DFT results

r²SCAN predicts that CsRh3PtGe3 (space group #65) has a volume per atom of 21.4 Å³ per atom.

r2SCAN, against HSE06's band edges gives a Li-for-Zn substitution in ZnBeSnSiN4 (space group #7) an acceptor charge transition level referenced to the VBM of 0.73 eV and an energy separation between the deepest defect level and the nearest band edge of 0.73 eV.

r2SCAN+rVV10 predicts that a (11-20) slab of Tl3CaHgTa3O14 (space group #166) (remark: from the mean of two faces 0.5 eV apart; a learned potential puts a cut that couldn't be used 0.10 J/m² lower) has an ionisation potential from a semi-local functional of 7.31 eV and an E_vac − E_CBM (semilocal DFT) of 6.27 eV.

r²SCAN gives a (112) slab of Sc3ReC4 (space group #71) a specific surface energy of 1.81 J/m².